La$_2$LuO$_6$Y (P3m1)
functional: DFT-PBE
theoretical E$_{gap}$: 3.42 eV

AgCo$_2$Ni (I4/mmm)
functional: AM05
theoretical E$_{gap}$: 0.00 eV

ordered AlSe$_{0.75}$S$_{0.25}$ (P3m1), biaxial ε$_∥$ = +3%, (0001) plane
functional: HSE06@PBE
theoretical E$_{gap}$: 1.75 eV

AlGa$_2$InO$_6$ (R3)
functional: HSE06@PBE
theoretical E$_{gap}$: 4.34 eV

ordered Na$_{0.25}$Li$_{0.75}$H (Pmmm), biaxial ε$_∥$ = +0.75%, (100) plane
functional: HSE06@PBE
theoretical E$_{gap}$: 4.30 eV

CoFe$_2$Mn$_2$ (Cm), biaxial ε$_∥$ = +2.4%, (001) plane
functional: optB88-vdW
remark: doubtful
theoretical E$_{gap}$: 0.00 eV

indium arsenate (P3$_1$21)
functional: HSE06@PBE
theoretical E$_{gap}$: 4.24 eV

ordered Ge$_{0.3}$Si$_{0.7}$ (R3m), (0001) plane strained biaxially by +2%, remaining dimensions unchanged
functional: DFT-PBEsol
theoretical E$_{gap}$: 0.36 eV
experimental value: Ge0.3Si0.7 (alloy, amorphous): optical gap = 1.5 eV (film, hydrogenated (a-SiGe:H), Tauc plot)